At the PBEsol level, MnAg3In2 in Pm shows a bulk modulus B of 94 GPa. According to r2SCAN+rVV10, triclinic Cl6GaTl in P-1, triclinic has a bulk modulus B of 19 GPa.